| Formula | Case | Functional | Remark | F 1s XPS chemical shift referenced to the F atom bonded to Mo in the free MoF₆ molecule [eV] |
|---|---|---|---|---|
| clean (001)-oriented monoclinic HfO₂ surface | F atom (bonded to Mo, and to 2 Hf of the surface) of intact adsorbed MoF6, surface concentration Γ = 0.95 nm⁻² | PBEsol ΔSCF on r2SCAN+rVV10 geometries | not checked against measurements; the surface is metastable, as it has a lower form; partly dissociated, with a bond stretched by over 18%; at best metastable, as a reacted form is lower; a bond of the surface opens | -2.12 |